HSE06 run on Ag2TeO3 [P21/c], (001) face, d_slab = 7.2 Å finished: calculated smallest direct gap = 3.446 eV